Calculated properties

When the (001) surface of orthorhombic Mo₂C (7.8 Å film) is calculated with PBEsol, the specific surface energy is 3.57 J/m².